Computed values

A C_{Ga} center in zinc-blende gallium antimonide in F-43m was studied in r2SCAN+rVV10 (remark: this charge state isn't settled), where its dNN(C–Sb) at q = +1 equals 2.32 Å and its distance of the C atom from the lattice site, charge +1 equals 0.04 Å.